Computed values

Compound & Theory & Length of the breaking Sc-Cl bond in the transition state [Å] & Forming Cl-Si bond distance at the TS [Å] & Magnitude of the TS imaginary frequency with the slab atoms held fixed [cm^-1] & net Bader charge of the adsorbate at the transition state [e] & ΔZPE‡ (forward) [eV] \\
\hline
the reaction ScCp2Cl* + SiH3* → ScCp2* + SiH3Cl* on Sc/Si-terminated ScSi(010) (axes c < a < b) & rev-vdW-DF2 & 3.75 & 2.20 & 29 & -1.40 & -0.04 \\